We ran SOGGA11 on Au1 Ga1 Te2 [#122] and found that its calculated electronic band gap is 0.00 eV.
When Al2 O8 P1 Sb1 [#65] is calculated with SevenNet-l3i5 (machine-learned potential), the ΔHf is -2.16 eV per atom.
When Al1 Bi3 Ga3 P1 [#25] (using the Ga3AlPSb3 cell parameters) is calculated with HSE06, the calculated electronic band gap is 0.00 eV.
We ran PBEsol on As4 Hg1 In4 Se1 [#160] and found that its incompressibility is 54 GPa.
When Ca1 Hg2 Se5 Zn2 [#119] is calculated with rVV10, the ΔHf is -0.64 eV per atom.
When Ba1 Ca1 Mo4 O8 [#38] is calculated with PET-OMat-S (machine-learned potential) (remark: doubtful: it relaxed to a cell whose proportions differ from the given one's by over 8%), the transverse elastic wave velocity in the polycrystal is 3.208 km s⁻¹ and the ΘD (elastic) is 447.9 K.
We ran B1WC on Al2 B3 N5 [#44] and found that its calculated Eg^dir is 4.500 eV.
When Ag1 Pd1 [#129] (superlattice with a 2 + 2 repeat) is calculated with r2SCAN+rVV10, the density of states N(E) averaged over approximately EF ± 0.4 eV is 0.663 states/eV per atom, the ħω_p (directional average) is 6.415 eV, the ab-plane unscreened plasma frequency is 6.554 eV, the ħω_p,c is 6.129 eV, the (ρλ)_avg over directions is 9.443 10⁻¹⁶ Ω m² and the basal-plane ρλ is 8.514 10⁻¹⁶ Ω m².